Computed values

According to r²SCAN, Bi2Ti4O11 [C2/c] has a bulk modulus of 125 GPa. According to Boltzmann equation in r2SCAN, delafossite TmAgO2 has a share of the lattice thermal conductivity that is tunnelling between modes at 300 K by the Boltzmann equation in r2SCAN of 0.72 %, a ratio of the best direction's lattice thermal conductivity to the worst's at 300 K by the Boltzmann equation in r2SCAN of 1.19, a lattice thermal conductivity in its worst direction at 300 K by the Boltzmann equation in r2SCAN of 12.53 W/(m K), a mean width of the phonons, as a share of their frequency, at 300 K by the Boltzmann equation in r2SCAN of 2.11 % and a mean lattice thermal conductivity in r2SCAN at 300 K of 13.3 W/(m K). According to HSE06 with spin-orbit coupling, NaAs [#14] has a calculated band gap of 1.21 eV. According to HSE, Au3GeP7 [#11] has a calculated band gap of 0.00 eV. At the r²SCAN level, Sc5Ni2Sb [#140] shows a shear modulus of 24 GPa and a Young's modulus of 66 GPa. According to r²SCAN, Y2RuO6 [#14] has a net moment of 0.00 μB/atom. At the r²SCAN level, CaCu4P2 [#166] shows an energy of formation of -0.48 eV/atom. According to r²SCAN, Hf4C3O [#166] has a bulk modulus of 228 GPa. According to r²SCAN, barium indium oxide [#46] has a lattice thermal conductivity in its best direction at 300 K by the Boltzmann equation in r2SCAN of 2.94 W/(m K). According to r²SCAN, CsAsTeO6 [#149] has a calculated band gap of 3.71 eV. At the phonons at Γ and the response to a field (r2SCAN+rVV10) level, Ge2SeS2 [#9] shows a static permittivity, as AMSET was given it of 9.3 and a polar phonon's effective energy of 28 meV. At the r2SCAN+rVV10 level, the (001) surface of Sn2SeS [P21/m] shows a surface energy of 0.26 J/m2.